Formula, Space group, Theory, B_0 [GPa], measured
Co3GaGe3, "P-1, No. 2", r2SCAN, 141, -
MgGeO3, "C2/m, No. 12", r2SCAN, 133, "MgGeO3 (ilmenite, R-3): bulk modulus 187 GPa (cubic-anvil XRD)"
Zn2MnO3, "Cm, No. 8", r²SCAN+U, 138, -
MgMn2C, "P63/mmc, No. 194", r2SCAN, 104, -
Zn2InPTe2, "Imm2, No. 44", r²SCAN+rVV10, 57, -
YCoGe, "P-62m, No. 189", r2SCAN, 96, -
AgZn2(PO4)2, "I4cm, No. 108", r2SCAN, 79, -
W2Fe3Co, "R-3m, No. 166", r2SCAN, 147, -
Sr3MgPtO6, "R-3c, No. 167", r2SCAN, 119, -
Ba2NbMoO6, "Fm-3m, No. 225", r2SCAN, 172, -
TlCu3O6, "Cmmm, No. 65", r²SCAN+U, 172, -
LiNbFe2SiP, "P4/nmm, No. 129", r2SCAN, 112, -
ZnHf2O5, Cc, r2SCAN, 153, -
Zr3Co3GeSi2, "P-62m, No. 189", r2SCAN, 156, -
InSnTe, "R-3m, No. 166", r2SCAN, 20, -
CaAlSi4N7, P63mc, r2SCAN, 211, -
Mo3Re2C4, "P63/mmc, No. 194", r2SCAN, 382, -
MnCo2Ga4, "R-3m, No. 166", r2SCAN, 143, -
BiVO4, P21/m, r2SCAN, 59, BiVO4 (C2/c): bulk modulus 150 GPa
Ag2MgSiS4, "I-42m, No. 121", r2SCAN, 64, -
CoAlO3, "R-3, No. 148", r2SCAN, 263, -
Zr2Ga, I4/mcm, r2SCAN, 112, -
FeTiO3F, "P21, No. 4", r²SCAN+U, 181, -
Co2PtB, Cmcm, r2SCAN, 244, -